Simulation summary

Crystal; Space group; measured; Theory; Remark; Computed band gap [eV]
Be3TeSe2; P61; -; HSE; -; 3.60
Ho3As5O12; R3; -; HSE; 4f levels left out; 4.89
Ba12Zr9W2O36; Cmmm; -; r²SCAN; -; 3.01
Mg3P2; Ia-3; band gap = 1.6 eV (approximate value); r²SCAN; -; 1.97